Calculations on the surface reaction IrH(ads) + H(ads) → Ir(ads) + H₂(ads) on Ir(111) with harmonic transition-state theory on optB88-vdW//rev-vdW-DF2 (remark: the same calculation in rev-vdW-DF2 missed its lab check on barriers; probably too high; no saddle, and the path may rise further) yield a log10 of the forward rate constant in s⁻¹ (200 °C, per site at unit coverages) of 5.6, a log10 of the forward rate constant in s⁻¹ (300 °C, per site at unit coverages) of 7.4, a log10 of the forward rate constant in s⁻¹ (400 °C, per site at unit coverages) of 8.7 and a log10 of the backward rate constant in s⁻¹ (300 °C, per site at unit coverages) of 12.4.
With LAK on r2SCAN geometries, we obtain for an O atom (bonded to 1 In and 2 Ga at 1.86 to 2.09 Å) in amorphous indium gallium oxide with an atomic In:Ga ratio of 1:1 (defect-free, quenched sample 3) (remark: such values missed their lab check; a learned potential made the glass; the sign means little, as η is near 1) a quadrupole coupling C_Q of ¹⁷O of -3.75 MHz.
With LAK on r2SCAN geometries, we obtain for an O atom (bonded to 3 In and 1 Zn; 3.45 Å from the defect) at interstitial H (charge +1; as a hydroxyl; nearest metals Zn at 2.4 Å, In at 2.5 Å, Ga at 2.6 Å, Ga at 2.9 Å and In at 2.9 Å) in amorphous In-Ga-Zn oxide (In:Ga:Zn = 3:1:2) (remark: such values missed their lab check; a learned potential made the glass; includes a lasting rearrangement of the glass) a quadrupole coupling C_Q of ¹⁷O of -2.35 MHz.
With PBEsol, we obtain for the H adatom on the (0001) surface of Ru (space group No. 194) (unreconstructed, with the A step (close-packed, with a square microfacet), on the vicinal (01-19) surface with terraces 10.5 Å wide on average, between A and B steps in turn, one H per 8.1 Å of step, with H at the step, in an hcp hollow, bonded to 2 Ru of the step's edge and 1 Ru of the terrace) (remark: not checked against measurements; on a coarse k-mesh; may be a saddle) an energy above its best site at the step of 0.06 eV.
Calculations on fluorine incorporated in place of oxygen in an amorphous In-Zn-O network (In-to-Zn ratio of 1 to 2) (mean over sites) with DD-PBE0 (remark: a learned potential made the glass; not checked against measurements) yield a reaction energy of filling the O vacancy (negative if favourable) (from ½F2, charge +2 when empty and +1 when filled, Fermi level at the conduction band minimum) of -4.21 eV.
Calculations on one Ca atom on a perfect, vacancy-free 1H-WSe₂ ML sheet (freestanding) with HSE06+rVV10 on r2SCAN+rVV10 geometries (remark: not checked against measurements) yield a barrier to pass through the sheet from where it lands of 4.37 eV.
With ωB97M-V//r2SCAN+rVV10, we obtain for the reaction MoF5* + H2 → MoHF4* + HF on SiOCH-like methylated a-SiO₂ (2.8 Si-CH₃/nm², 1.4 OH/nm²) after MoF₆ has reacted with surface O-H to give surface O-MoF₅ and release HF (1.45 nm² cell) (remark: not checked against measurements; one patch of a glass that a learned potential made; the slab may have a lower form) an activation barrier (from the adsorbed state) of 1.67 eV, a transition-state energy (relative to the separated reactants) of 1.57 eV, a reaction energy (from the separated reactants to the adsorbed products) of 0.51 eV, a reaction energy (from the separated reactants to the separated products) of 1.03 eV and a desorption energy of the gaseous product of 0.51 eV.
With B2GP-PLYP-D3(BJ)//ωB97X-D3(BJ), we obtain for the gas-phase dissociative ionization e⁻ + C2F5CH=CH2 → C2F5 + C2H3⁺ + 2 e⁻ (parent molecule: 3,3,4,4,4-pentafluoro-1-butene) (remark: this method's mean absolute error is over its lab check's limit) a thermochemical threshold energy at 0 K of 13.05 eV.
With r2SCAN+rVV10, we obtain for HfO₂ in the polar orthorhombic Pca2_1 phase ((101) film at +1% biaxial strain, uniform polarization reversal with the polar and spacer layers swapping roles) a volume per cation site (at the transition state) of 35.32 Å³ and a calculated band gap (at the transition state) of 5.42 eV.
With HSE06 on r2SCAN geometries, we obtain for an O atom (bonded to 2 In, 1 Ga and 1 Zn; 3.90 Å from the defect) at an O vacancy (charge +2; the missing O was bonded to 2 In and 2 Ga; nearest metals Ga at 2.0 Å, Ga at 2.3 Å, In at 2.5 Å, In at 2.5 Å and Ga at 3.0 Å) in amorphous InGaZnO4 (cooled at 3 K/ps) (remark: such values missed their lab check; a learned potential made the glass) a quadrupole coupling C_Q of ¹⁷O of -3.51 MHz.
With r2SCAN+rVV10, we obtain for (Al, F) co-doped anatase TiO₂ (1 Al_Ti + 1 F_O in 8 f.u.) (lowest arrangement found, stress-free, space group Cm) (remark: not checked against measurements) an effective coordination number of Al of 6, a largest displacement of Al from its ideal site of 0.03 Å, a largest displacement of O from its ideal site of 0.10 Å and a largest displacement of F from its ideal site of 0.15 Å.
With rev-vdW-DF2, we obtain for the dissociation of adsorbed SiCl₂ into adsorbed SiCl and Cl on Si-precovered Mo(110) (14.3 Si atoms per nm²) (1.12 nm² cell) (remark: not checked against measurements; the surface itself rearranges; the layer rearranges into a higher form than its reference, and a lower one may exist) a reaction energy (each species adsorbed separately) of -0.17 eV.